Computed values

Formula & System & Method & Remark & Mean F-Hf ICOHP for added fluorine bonded to 2 Hf [eV] & Mean ICOBI per F–Hf bond, added F with 2 Hf neighbours \\
\hline
a rearranged form of bare monoclinic HfO2(001), after replacing 2.8 O per nm² by 2 F each & 1.05 nm² cell & r2SCAN+rVV10 & from a provisional projection & -3.96 & 0.40 \\